Computed values

Crystal & Space group & System & Functional & Result \\
\hline
tetragonal PdPt2Al3 & P4/mmm & on the lattice of PdNi2Al3 & HSE & near-Fermi-level density of states (DOS, window half-width ≈ 0.2 eV) 0.261 states/eV per atom \\
tetragonal Sc2RuFe & P4/mmm & - & WC & near-Fermi-level density of states (DOS, window half-width ≈ 0.2 eV) 1.174 states/eV per atom; near-EF spin polarization -52.84 %; largest on-site spin moment 1.464 μB \\
orthorhombic TiAg & Pmma & - & r²SCAN & near-Fermi-level density of states (DOS, window half-width ≈ 0.2 eV) 0.744 states/eV per atom; Fermi-surface average of vF 3.896 10⁵ m/s; near-EF spin polarization -2.93 %; largest on-site spin moment 1.147 μB \\
cubic Ca2AuAg & Fm-3m & - & HSE & near-Fermi-level density of states (DOS, window half-width ≈ 0.2 eV) 0.674 states/eV per atom; Fermi-surface average of vF 6.863 10⁵ m/s \\
MgCdInBi & Pmmm & -2.4% uniaxial strain along [001] & GGA-PBEsol & near-Fermi-level density of states (DOS, window half-width ≈ 0.2 eV) 0.420 states/eV per atom; Fermi-surface average of vF 9.229 10⁵ m/s; strain-induced change in total energy 1.885 meV/atom; uniaxial stress σ (positive in tension) -0.748 GPa \\
orthorhombic VW3 & Immm & on the lattice of TaW3 & LAK & near-Fermi-level density of states (DOS, window half-width ≈ 0.2 eV) 0.405 states/eV per atom; Fermi-surface average of vF 6.239 10⁵ m/s \\
rhombohedral La3FeBi & R3m & -2% biaxial strain in the (0001) plane & DFT-LDA & near-Fermi-level density of states (DOS, window half-width ≈ 0.2 eV) 0.845 states/eV per atom; strain-induced change in total energy 8.923 meV/atom; average in-plane normal stress (+ tensile, − compressive) -2.630 GPa \\
orthorhombic NbPt2Cu & Pmmm & - & DFT-LDA & near-Fermi-level density of states (DOS, window half-width ≈ 0.2 eV) 0.543 states/eV per atom; Fermi-surface average of vF 5.306 10⁵ m/s \\